First-principles data

| Compound | Space group | Theory | Formation energy [eV/atom] |
|---|---|---|---|
| orthorhombic CsRb$_{3}$Na$_{2}$O$_{6}$ | Pmm2 | PBE+D3 | -1.2 |